Calculated properties

monoclinic HfO2 [P21/c, No. 14], osmium incorporated on the hafnium sublattice (Os_Hf), M_tot = 3 μ_B at q = +1, M_tot = 2 μ_B at q = 0 | r2SCAN + one-dimensional multiphonon theory with HSE06 coupling (remark: the host also self-traps holes; other routes probably dominate; such values missed their lab check badly, and real capture can be far faster) | direct multiphonon hole capture cross-section at room temperature, charge state 0: 2.7e-23 cm²